Formula & Symmetry & Theory & Remark & ΔH$_{f}$ [eV atom⁻¹] & measured \\
\hline
Ge$_{3}$Si & P3m1, no. 156 & RPBE+D3 & - & 0.03 & - \\
Cd$_{3}$SiO$_{5}$ & P4/nmm, no. 129 & PBEsol+D3(BJ) & doubtful: it includes the strain energy of another functional's geometry & -1.73 & - \\
Ru$_{6}$GeSi & R$\bar{3}$m, no. 166 & GGA-PBEsol & - & 0.06 & - \\
FeSe & P4/nmm, no. 129 & PET-OMat-S (machine-learned potential) & not the ground state; doubtful: it includes the strain energy of another functional's geometry & -0.27 & formation enthalpy = -69 kJ/mol (298 K) \\
Zr$_{2}$TiN$_{3}$ & P$\bar{3}$m1, no. 164 & GGA-PBE & - & -1.72 & - \\
Ga$_{5}$Ni$_{5}$La$_{2}$ & Amm2, no. 38 & GGA-PBE & - & -0.47 & - \\
HfSnGe$_{2}$ & R3m, no. 160 & r²SCAN & doubtful: it includes the strain energy of another functional's geometry & 0.01 & - \\
InCu$_{2}$ScO$_{4}$ & P$\bar{3}$m1, no. 164 & MACE-MPA-0 (machine-learned potential) & - & -1.89 & - \\
GaBaGeH & P3m1, no. 156 & PET-OMat-S (machine-learned potential) & - & -0.49 & - \\
SnHfSr$_{2}$O$_{6}$ & P4/m, no. 83 & GGA-PBE & doubtful: it includes the strain energy of another functional's geometry & -2.80 & - \\
CuAuY$_{2}$Sb$_{4}$ & P$\bar{4}$m2, no. 115 & PET-MAD-S 1.6 (machine-learned potential) & - & -0.70 & - \\
TiO$_{2}$-II & Pbcn, no. 60 & GGA-PBE & - & -3.04 & TiO2 (phase not stated): formation enthalpy = -944.7 kJ/mol (298 K) \\
Pd$_{3}$Ca$_{2}$Ba$_{2}$MgO$_{8}$ & P4/mmm, no. 123 & MACE-MPA-0 (machine-learned potential) & - & -1.80 & - \\
CuW & Pmma, no. 51 & SevenNet-l3i5 (machine-learned potential) & - & 0.33 & - \\
cubic PbRbI$_{3}$ & - & PBE+SOC & - & -1.02 & - \\
Be$_{2}$HgCdS$_{4}$ & P3m1, no. 156 & PET-OMat-S (machine-learned potential) & - & -0.58 & - \\
Rb2AgSbBr6 & Fm-3m & r²SCAN & - & -1.30 & - \\
Cr$_{2}$CaPAs & I4mm, no. 107 & GGA-PBEsol & - & -0.54 & - \\
TaVO$_{4}$ & Cmmm, no. 65 & r²SCAN & doubtful: it includes the strain energy of another functional's geometry & -2.92 & - \\
AgCo$_{2}$Rh & P3m1, no. 156 & PW91 & - & 0.19 & - \\
Sr2HfTiO6 & I4/m & r²SCAN & - & -3.55 & - \\
Ge2CO6 & C222 & GGA-PBEsol & doubtful: it includes the strain energy of another functional's geometry & -1.33 & - \\
Ge2S3Se & P3m1 & PBE+D3(BJ) & - & -0.28 & - \\
Zr$_{3}$HfSe$_{8}$ & C2/c, no. 15 & PBE+rVV10L & doubtful: it includes the strain energy of another functional's geometry & -1.18 & - \\